Simulation summary

When Gd,Si-codoped m-ZrO2 (P21/c), 12.5% Gd and 6.25% Si per cation site, compensating V_O on 3.12% of O sites (cell and ions relaxed to zero stress, single Zr26Gd4Si2O62 SQS cell) is calculated with r²SCAN (remark: not checked against measurements; 4f levels left out), the calculated energy band gap (counting any defect levels) is 4.2 eV.
We ran ωB97X-D3(BJ) on gaseous LaCl2Br (name: bromodichlorolanthanum) and found that its zero-point energy correction is 0.066 eV.
We ran r2SCAN+rVV10 on trifluoroacetylacetone (enol) adsorbed on bare NiSi(010), in the setting Pnma, whose b is the shortest axis (non-dissociative adsorption, θ = 0.89 nm⁻²) (remark: the thin slab distorts; the surface is metastable, as it has a lower form) and found that its net Bader charge of the adsorbate is -1.73 e and its change in surface work function due to the adsorbate is -0.37 eV.
When an In atom (neighbours O at 2.14, 2.17, 2.30 and 2.33 Å; nearest metal Zn at 2.86 Å; 2.98 Å from the defect) with the most spin in its sphere at an O vacancy (charge +1; the missing O was bonded to 3 In; nearest metals In at 2.3 Å, In at 2.4 Å, In at 2.8 Å, In at 3.0 Å and In at 3.2 Å) in a-In-Zn-O (cation ratio In:Zn = 5:1) is calculated with LAK on r2SCAN geometries (remark: not checked against measurements; a learned potential made the glass; it may ionize in a larger cell; the isotropic part lacks core polarization; this form is never the stable one in HSE06), the ¹¹⁵In isotropic hyperfine coupling constant is 4254 MHz, the ¹¹⁵In A-tensor principal value (smallest by absolute value) is 4183 MHz, the middle eigenvalue of the In-115 hyperfine matrix (ordered by magnitude) is 4187 MHz and the principal hyperfine parameter A_ii of ¹¹⁵In (largest in magnitude) is 4394 MHz.
We ran HSE on In on Si's site next to a vacancy of Si in diamond cubic Si (space group Fd-3m) (charge -2, spin 1/2, about C2h symmetry) and found that its total spin-up minus spin-down population of the In atoms is -0.01 electrons and its total spin-up minus spin-down population of the Si atoms is 1.01 electrons.
When the reaction Hf-O + NH3 → Hf-NH2 + H-O of one molecule with one Hf-O bond in non-crystalline HfO2 (at one 1.92 Å bond picked for a low transition state and for a low product, with the attacked Hf bonded to 7 O, and the leaving O to 2 Hf at an angle of 113° to the bond, with the molecule beside it, before it reacts) is calculated with r2SCAN+rVV10 (remark: a learned potential made the glass; other bonds change too), the atoms-in-molecules (AIM) charge on the Hf undergoing attack is 2.60 e, the partial charge (Bader) on the leaving O is -1.24 e, the Bader charge of the nitrogen from the molecule is -1.35 e and the q_Bader(transferred H) is 0.46 e.
When the reaction O-H* + SiH3(nBu) → O-SiH2(nBu)* + H2 (SiH3(nBu) = butylsilane) on amorphous Al2O3 with 7.2 OH per nm² (1.11 nm² cell) is calculated with HSE06-D3(BJ)//r2SCAN+rVV10 (remark: r2SCAN+rVV10 missed its lab check on barriers; a higher saddle may lie on the way; one patch of a glass that a learned potential made; the slab has a lower form), the apparent barrier (transition state vs. separated reactants) is -0.01 eV.
We ran rev-vdW-DF2 on Ru(0001) with adsorbed CHCHC(O)CHC and found that its net Bader charge of the adsorbate is -1.27 e, its work function change upon adsorption at one adsorbate per 1.02 nm² is -0.32 eV and its wavenumber of the stiffest harmonic adsorbate mode is 3050 cm^-1.
When HCOOH(ads) → HCO(ads) + OH(ads) on Mo(110) is calculated with rev-vdW-DF2 (remark: not checked against measurements), the ΔE of reaction with adsorbates at infinite separation is -1.50 eV.
When a C atom (in C3H8AlO2; bonded to 3 H and C; one of 2 alike) of the adsorbed product of the step O-AlMe(OiPr)* + H2O → O-Al(OH)(OiPr)* + CH4 (earlier: AlMe2(OiPr) monomer binds at O-H and loses Me as CH4) on amorphous InGaZnO4 with a surface OH density of 6.9 nm⁻² (coverage = 0.86/nm2) is calculated with r2SCAN ΔSCF on r2SCAN+rVV10 geometries (remark: its lab check passed, but had no case like this; one small patch, and a learned potential made the glass; the surface is metastable, as it has a lower form; the product may have lower forms), the binding energy E_b of the carbon 1s level with respect to the vacuum level of the surface without adsorbates (calibrated to one measured line) is 289.76 eV.
When an N atom (in a molecule with no bond to the surface; bonded to H and 2 C; donating an H bond to O) of intact adsorbed pyrrole on α-cristobalite SiO2 (101) with silanol number α_OH = 4.9 nm⁻² (single silanols) (coverage = 0.61/nm2) is calculated with PBEsol ΔSCF on r2SCAN+rVV10 geometries (remark: not checked against measurements), the core-level N 1s binding-energy shift (relative to N bonded to H and 2 C in gaseous pyrrole) is -0.51 eV.
When Ge (space group Fd-3m, no. 227) (under uniaxial tension along [111], all other stress components relaxed) is calculated with GGA-PBEsol, the true stress at 1% elongation is 1.36 GPa, the true stress at 2.5% elongation is 3.28 GPa, the true stress at 5% elongation is 6.24 GPa, the true stress at 7.5% elongation is 8.77 GPa, the true stress at 10% elongation is 10.7 GPa and the true stress at 12.5% elongation is 12.2 GPa.
We ran r²SCAN on an O atom (neighbours In at 2.05 Å (which has 3 O), In at 2.08 Å (6 O), In at 2.15 Å (5 O); 4.97 Å from the defect) at an O vacancy holding one H (charge 0; as H on metal; the missing O was bonded to 3 In; nearest metals In at 2.1 Å, In at 2.1 Å, In at 3.1 Å, In at 3.7 Å and Ga at 3.7 Å) in amorphous phase of In-Ga-Zn-O with 10:1:1 cation stoichiometry (remark: a learned potential made the glass; it may ionize in a larger cell; this form is never the stable one in HSE06) and found that its s contribution to the local spin moment in the PAW sphere is 0.007 electrons and its l = 1 projected spin population in the atom's PAW augmentation sphere is 0.035 electrons.
When the gas-phase ligand exchange TaBr5 + AlH3 → TaHBr4 + AlH2Br is calculated with ωB97X-D3(BJ), the Ta-H bond length in the first product (bond formed by the reaction) is 1.72 Å, the Mayer bond order between the newly bonded Ta and H atoms in the first product is 0.95, the Hirshfeld atomic charge of tantalum in product 1 is 0.47 e, the interatomic distance R(Al-Br) of the newly created bond in the second product is 2.25 Å, the MBO(Al–Br) for the new bond in the second product is 1.18 and the Al Hirshfeld charge (product 2) is 0.49 e.
When an O atom (bonded to 1 In and 2 Ga; 3.19 Å from the defect) at interstitial H (charge +1; as a hydroxyl; nearest metals In at 2.3 Å, In at 2.5 Å, In at 2.6 Å, Ga at 2.6 Å and In at 3.2 Å) in amorphous phase of In-Ga-Zn-O with 5:1:3 cation stoichiometry is calculated with HSE06 on r2SCAN geometries (remark: such values missed their lab check; a learned potential made the glass), the ¹⁷O quadrupole coupling constant (C_Q) is 4.96 MHz.
When F in place of one Si atom in the top plane of the Mo/Si-terminated tetragonal MoSi2(110) surface (optimized geometry has F off its nominal site) is calculated with BEEF-vdW on rescaled rev-vdW-DF2 geometries (remark: the same calculation in rev-vdW-DF2 missed its lab check on pure metals), the substitution energy of F for Si (F referenced to gas-phase HF minus ½ H2, Si to solid Si) is -0.01 eV and the segregation energy E_seg with respect to the same type of site at a depth of 4.5 Å (negative if this site is favoured) is -3.50 eV.
When MoCl5 adsorbed on a full inhibitor layer of trichloro(propyl)silane (bound by Si(nPr)Cl3 → SiC3H7* + 3 Cl*; 1.3 per nm²) on W(110) (clean surface) (10 Pa gas pressure, 1.48 nm² cell) is calculated with transition-state theory on rev-vdW-DF2//r2SCAN+rVV10 (remark: not checked against measurements; the inhibitors move aside, over an unknown barrier; with estimated vibrations), the common logarithm of the fraction of sites occupied by the intact molecule at equilibrium at 400 °C, disregarding reactions is 0.0.
When the gas-phase dissociative ionization e⁻ + InF(OH) → InF⁺ + OH + 2 e⁻ is calculated with CCSD(T)//ωB97X-D3(BJ) (remark: not checked against measurements), the thermodynamic threshold energy at 0 K is 11.54 eV.
We ran r2SCAN+rVV10 on a Ge2O≡Si• center near the interface of HfO2/SiO2 with Si0.75Ge0.25(001) coherently strained to Si (0.4 Å into the Si0.75Ge0.25 from interface 4, the lower (001) face of Si0.75Ge0.25 against SiO2, total charge 0, reaction: among the atoms of Si• + H2S, a step that breaks Hf-S and forms Si-S and Hf-H) (remark: one path at one site in one model; a more direct path may be much lower; not checked against measurements) and found that its forward activation energy is 0.62 eV and its reverse activation energy is 0.17 eV.
When the gas-phase dissociative ionization e⁻ + Cu(nacnac)(NH3) → Cu(NH3) + nacnac⁺ (rearranged) + 2 e⁻ (nacnac: N,N'-dimethyl-2,4-pentanediiminato) is calculated with r2SCAN-D4//ωB97X-D3(BJ) (remark: not checked against measurements), the thermodynamic threshold energy at 0 K is 8.31 eV.
We ran r2SCAN+rVV10 on In-substituted m-phase HfO2 (P21/c) with an In cation fraction of 6.25% and a compensating O-vacancy fraction of 1.56% (polar-phase (001) in-plane lattice, ε_∥ = 0%, this phase in its lowest-energy epitaxial orientation, single quasirandom Hf30In2O63 supercell) and found that its density is 10.004 g/cm^3 and its effective polar vibrational mode frequency is 345 cm^-1.
When O in an interstitial site at the coincidence boundary between MoSi2(110) (tetragonal) and SiC(111) (3C polytype, Si-terminated) (lowest-energy site, one solute atom per 0.71 nm², 4:9 surface unit cell match, twist angle 0.1°, SiC strain -2% and -2.3%) is calculated with r²SCAN (remark: an idealized interface, with no sites tried inside the SiC), the nearest Si neighbor distance of the O solute is 1.65 Å, the nearest Mo neighbor distance of the O solute is 2.19 Å, the net Bader charge of the O solute is -1.69 e and the Voronoi polyhedral volume of the O solute atom is 11.0 Å3.
When the Si–O bond-breaking reaction in the etching of SiGe oxide by aqueous HF with H3O⁺, modeled by the Si(OH)3-OGe(OH)3 cluster (associative mechanism, 3 additional explicit waters, preformed etchant complex at 1 mol/L) is calculated with r2SCAN-D4/SMD//B3LYP-D4 (remark: this method missed its lab check), the G(reactant complex) − G(separated reactants) at 25 °C is 10.4 kJ/mol, the ΔG_TS1 referenced to the separate reactants (Si–F bond making and H transfer, T = 25 °C) is 50.1 kJ/mol, the free-energy difference at 25 °C (first intermediate, an adduct, minus separated reactants) is 21.1 kJ/mol, the relative free energy at 25 °C of the adduct formed as the second intermediate, with the sum of the isolated reactants set to zero is 16.1 kJ/mol, the relative Gibbs energy of TS3 (Si-O scission, 25 °C, separated reactants = 0) is 28.0 kJ/mol and the ΔG_PC relative to isolated reactants (T = 25 °C) is -1.5 kJ/mol.
We ran r2SCAN+rVV10 on wurtzite GaN with Zn on 25% of the cation sites and Ti on 25% of the cation sites (stress-free, one quasi-random Ga24Zn12Ti12N48 cell) (remark: this method missed its lab check) and found that its in-plane optical dielectric constant (perpendicular to c) is 6.50 and its electronic contribution-only relative permittivity ε_∞,33, 3 ∥ c is 6.70.